First-principles data

crystal  space group  method  V/N [Å^3/atom]
YScTe3  #11  r2SCAN  33.3